Compound	Space group	Case	Theory	ΔEf [eV per atom]
CrTi5	P-62m	-	DFT-PBEsol	0.14
Ge2HfO6Zr	Pm	1/1 superlattice	DFT-HSE06	-2.58
HfZrTi2Te8	P2/m	1 + 1 superlattice	r2SCAN+D3(BJ)	-0.92
AuC2Rb	P4/mmm	-	DFT-PBEsol	0.25